Compound	Symmetry	Case	Theory	Remark	Result	expt.
the reaction Rh(cod)(Cp)* → Rh(cod)* + (Cp)* on Rh(211)	-	cod: 1,5-cyclooctadiene	optB88-vdW//rev-vdW-DF2	the same calculation in rev-vdW-DF2 missed its lab check; an adsorbate's ring lies on the surface, and has nearly left its metal	activation barrier from the adsorbed reactant 0.18 eV	-
insertion WO2Cl2(g) + GeH2(g) → WO2(GeH2Cl)Cl(g)	-	-	PBE0-D3(BJ)//ωB97X-D3(BJ)	the same calculation in ωB97M-V missed its lab check on activation energies	transition-state enthalpy at 298 K (relative to the separated reactants, singlet path, step 2 of 2) -136.7 kJ/mol	-
4H-SiC	-	platinum in an interstitial position (Pt_i), 4H polytype, charge +1, spin 1/2, about C1 symmetry, nucleus: C with 3 Si at 1.79 to 2.17 Å and 1 Pt at 1.93 Å, with the most spin	r2SCAN on HSE06 geometries	in a test radical the isotropic part was over 25% off the all-electron value	isotropic ¹³C hyperfine coupling a 120 MHz; axial ¹³C hyperfine coupling b (A∥ = a + 2b) 47.6 MHz	-
N,N'-dimethylacetamidinate detachment step Al(CH3CH(CH2)CH3)2(Me-amd)(ad) → Al(CH3CH(CH2)CH3)2(ad) + Me-amd(ad) on the Al/Ru-terminated (110) facet of RuAl	-	Me-amd: N,N'-dimethylacetamidinate	harmonic transition-state theory on r2SCAN+rVV10//rev-vdW-DF2	the same calculation in rev-vdW-DF2 missed its lab check on barriers; the slab's lower magnetic state isn't used	log10 of the forward rate constant in s⁻¹ (200 °C) 7.2; log10 of the forward rate constant in s⁻¹ (300 °C) 8.4; log10 of the forward rate constant in s⁻¹ (400 °C) 9.3; log10 of the backward rate constant in s⁻¹ (300 °C, per site at unit coverages) 7.7; log10 of the reaction probability per collision from the gas (300 °C) 0.0	-
(2×2) adatom and rest-atom reconstruction of bare Si(111)	-	C atom (in C2H4O2; bonded to 2 O and C, and to Si of the surface) of reacted acetic acid (inserted into a surface Si-Si bond), at a coverage of 0.65/nm²	HSE06 ΔSCF on r2SCAN+rVV10 geometries	the real surface's full reconstruction is left out; other products may be lower	core-level C 1s binding energy (from the vacuum level of the adsorbate-free surface, calibrated to one measured line) 291.76 eV	-
C-type Sc2O3	-	oxygen monovacancy (VO), total spin moment of 0 μB in the 0 charge state and 1 μB in the -1 charge state	HSE06	such values missed their lab check	relaxation energy (charge 0, from the geometry of charge -1) 0.81 eV; Huang Rhys factor (charge 0, from the geometry of charge -1) 15; effective phonon energy (charge 0, along the 0/-1 configuration coordinate) 45 meV; relaxation energy (charge -1, from the geometry of charge 0) 0.66 eV; Huang Rhys factor (charge -1, from the geometry of charge 0) 12; effective phonon energy (charge -1, along the 0/-1 configuration coordinate) 41 meV	-
AlAs	F-43m	under a constant hydrostatic pressure of 4 GPa	RPBE	-	lattice constant a 5.662 Å	AlAs (zincblende, F-43m) at ambient pressure: a = 5.661 Å (298 K)
TS2 of aqueous OH⁻/N(CH3)4⁺ etching of the Si-N bond in Si(NH2)(OH)2-NH2, a silicon nitride cluster	-	3 further explicit waters, etchant at 1 mol/L, its parts already together, associative path; at this point: H transfer	ωB97M-V/SMD//B3LYP-D4	-	Si-N Wiberg bond order (bond to the leaving group) 0.75; intrinsic atomic orbital charge on the central Si 1.81 e; intrinsic atomic orbital charge on the leaving N -1.01 e	-
elementary step SiCl3F* → SiCl2F* + Cl* at the Si/Ti-terminated (0001) surface of Ti5Si3	-	-	rev-vdW-DF2	this method missed its lab check; the program warned about an electronic state; the barrier may be too low, as DFT didn't follow the whole path	activation barrier from the adsorbed reactant 0.01 eV; energy of the transition state relative to the gas-phase reactant -2.38 eV	-
near-interface C interstitial in nitrided SiO2/4H-SiC on the polar faces	-	5.6 Å into the amorphous SiO2 from interface 2, the C face, (000-1), of 4H-SiC against nitrided SiO2, bonded to 2 O + 1 Si at charge +2, bonded to 1 O + 2 Si at charge -2	HISS	one site in one model; includes a wider rearrangement of the stack; its rebonding leaves an atom further out short of a bond; involves a charge that breaks a bond of the interface's own; the defect moves or rebonds away from this site; not converged with the cell's size; the same calculation in HSE06 missed its lab check	effective correlation energy U (charge 0) 1.79 eV; effective correlation energy U (charge -1) 0.36 eV	-
amorphous In2O3	-	O atom (bonded to 3 In; 3.34 Å from the defect) at an O vacancy (charge 0; the missing O was bonded to 4 In; nearest metals In at 2.0 Å, In at 2.2 Å, In at 2.5 Å, In at 2.5 Å and In at 3.4 Å)	r2SCAN	such values missed their lab check; a learned potential made the glass; it may ionize in a larger cell	quadrupole coupling C_Q of ¹⁷O 5.41 MHz; field-gradient asymmetry η 0.66	-
rearranged form of amorphous Si3N4 with F and NH	-	one impact of a neutral 35 eV Ar atom, incident along the normal, on a line that passes 1.77 Å from H 0.7 Å above the top and 1.30 Å from N at the top, slab at 0 K	RPBE on r2SCAN geometries	not checked against measurements; a longer run might end differently; one trajectory, not a mean; a learned potential made the glass	lasting energy change (of the relaxed slab and whatever left it, at rest, over the untouched slab and the free projectile) 0.59 eV	-
HCl adsorbed on Al-terminated D023-ZrAl3(110)	-	-	detailed balance with unit sticking on r2SCAN+rVV10//rev-vdW-DF2	the same calculation in rev-vdW-DF2 missed its lab check on binding energies	log10 of the desorption rate constant in s⁻¹ (200 °C) 11.3; log10 of the desorption rate constant in s⁻¹ (300 °C) 11.7; log10 of the desorption rate constant in s⁻¹ (400 °C) 11.9	-
the aqueous cleavage of the Si-B bond of SiF3-BH3⁻ (a cluster model of boron-doped silicon) by F⁻	-	3 further explicit waters, etchant at 1 mol/L, associative path	ωB97M-V/SMD//B3LYP-D4	this method missed its lab check; continuum solvation is poor at so high a charge	Gibbs energy barrier at 25 °C (largest rise from the reactants or any minimum reached first) 138.8 kJ/mol; log10 of the Eyring rate per bond in s⁻¹ (25 °C, 1 mol/L of etchant) -11.5; log10 of the second-order Eyring rate constant per bond in L mol⁻¹ s⁻¹ (25 °C, dilute limit) -11.5	-
low-k organosilicate glass (SiCOH) with a 1:1 CH3:Si ratio (Si22C22O33H66 supercell)	-	reaction Si-O + CH3OH → Si-OCH3 + H-O of one molecule with one Si-O bond, once the molecule has reacted with one 1.64 Å bond chosen for a low TS, where the attacked Si had bonds to 3 O and 1 C, and the leaving O to 2 Si with a bond angle of 127°	r2SCAN+rVV10	the glass is a bond-switching model	Bader charge of the attacked Si 3.14 e; Bader charge of the leaving O -1.49 e; Bader charge of the molecule's O -1.38 e; Bader charge of the transferred H 0.65 e	-
ZnO	-	complex of copper at the zinc position and lithium at the zinc position (CuZn–LiZn), charge 0, spin 1, about Cs symmetry, nucleus: Cu with 4 O at 1.85 to 1.92 Å, part of the defect and with the most spin	HSE06	transition-metal guests' couplings missed their lab check; the orbital term is left out, and may be large	axial ⁶³Cu hyperfine coupling b (A∥ = a + 2b) -42.2 MHz	-
amorphous gallium-zinc oxide (1:1 Ga:Zn)	-	O atom (bonded to 1 Ga and 3 Zn; 3.93 Å from the defect) at interstitial H (charge -1; as a hydroxyl; nearest metals Zn at 2.6 Å, Ga at 2.6 Å, Zn at 2.7 Å, Zn at 2.8 Å and Ga at 2.9 Å)	HSE06 on r2SCAN geometries	such values missed their lab check; a learned potential made the glass; metals trap two of the electrons	quadrupole coupling C_Q of ¹⁷O 3.21 MHz	-
ClF3 on amorphous HfO2 (6.7 F per nm²)	-	coverage 0.84 per nm², reacted: split into F2Cl (on Hf) and F (on Hf), 1 Cl-F bond opened	HSE06-D3//r2SCAN+rVV10	not checked against measurements; one small patch, and a learned potential made the glass; the surface is metastable, as it has a lower form; other products may be lower	reactive adsorption energy from the gas (negative if exothermic) -2.66 eV	-
amorphous phase of In-Ga-Zn-O with 10:1:1 cation stoichiometry	-	O atom (bonded to 3 In and 1 Ga; 3.05 Å from the defect) at an O vacancy holding one H (charge +1; as H on metal; the missing O was bonded to 2 Ga and 1 Zn; nearest metals Ga at 1.8 Å, Zn at 1.9 Å, Ga at 2.8 Å, Ga at 3.2 Å and In at 3.5 Å)	r2SCAN	not checked against measurements; a learned potential made the glass; without the cell's charged background, about 0.2 eV higher per unit of positive charge; with the core hole its sign may differ	initial-state O 1s binding-energy shift (relative to its element's mean in the defect-free film) -0.01 eV; initial-state O 1s binding-energy shift (relative to the same atom without the defect) -0.07 eV	-
pristine TiN(100)	-	C atom (in C4H12NSi; bonded to N and 3 C) of the adsorbed product of the step SiH2(NHtBu)2 → SiH2(NHtBu)* + NHtBu*, at a coverage of 0.86/nm²	r2SCAN ΔSCF on r2SCAN+rVV10 geometries	its lab check passed, but had no case like this; the program warned about the relaxation's electronic state; the product may have lower forms; the hole is probably overscreened in this small cell	core-level C 1s binding energy (from the Fermi level, calibrated to one measured line) 287.73 eV	-
the gas-phase abstraction NbCl5 + GeH3 → NbCl4 + GeH3Cl	-	-	ωB97X-D3(BJ)	-	reaction entropy at 298 K and 1 bar 19.6 J/(mol K); zero-point contribution to the reaction enthalpy 7.1 kJ/mol	-
amorphous phase of In-Ga-Zn-O with 4:2:3 cation stoichiometry	-	In atom (bonded to 5 O; 3.74 Å from the defect) at an O vacancy (charge 0; the missing O was bonded to 1 In, 1 Ga and 2 Zn; nearest metals Ga at 1.5 Å, Zn at 1.7 Å, Zn at 2.1 Å, In at 2.4 Å and Zn at 3.4 Å)	r2SCAN	such values missed their lab check, which had only other elements; a learned potential made the glass	quadrupole coupling C_Q of ¹¹⁵In 168 MHz; field-gradient asymmetry η 0.62	-
Zn4SeS3	P-43m	Cl on Se's site, an ordered alloy	r2SCAN with HSE06 band edges + a hydrogenic model with r2SCAN's band mass	the host's gap may be too narrow; this method missed its lab check	transition level above valence band (+1/0) 3.00 eV; transition level below conduction band (+1/0) 0.03 eV	-
amorphous phase of In-Ga-Zn-O with 1:3:6 cation stoichiometry	-	Zn atom (bonded to 4 O; to 5 O without the defect; 3.82 Å from the defect) at interstitial H (charge -1; as H on metal; nearest metals Zn at 1.7 Å, Zn at 1.7 Å, Ga at 2.9 Å, Zn at 3.1 Å and Ga at 3.4 Å)	r2SCAN	such values missed their lab check; a learned potential made the glass; usually not the lowest form at this charge	quadrupole coupling C_Q of ⁶⁷Zn 50.0 MHz; field-gradient asymmetry η 0.05	-